Q: What does LDA give for Y4Ga2O9 (P21/c) (compare: mixture)?
A: The DFT-LDA atomic volume is 13.45 A^3/atom and the E_f (LDA) is -3.342 eV per atom.